Task: estimate the GGA-PBE result for Ga₂AlAs₃ (I-4m2).
Answer: transverse speed of sound in a polycrystal 2.974 km/s and elastic Debye temperature 341.7 K

Task: estimate the GGA-PBE result for L12 Pt₃Mn (on the lattice of Pt3Zn).
Answer: transverse speed of sound in a polycrystal 2.284 km/s and elastic Debye temperature 307.4 K